{"formula": "Zr2Ag3 (110) surface", "sg": "No. 139", "case": "film 9.5 angstroms in thickness", "xc": "r2SCAN meta-GGA", "average nearest-neighbor distance [Å]": 2.858, "film thickness (nucleus to nucleus) [Å]": 7.119, "shortest interatomic distance d_min [Å]": 2.815}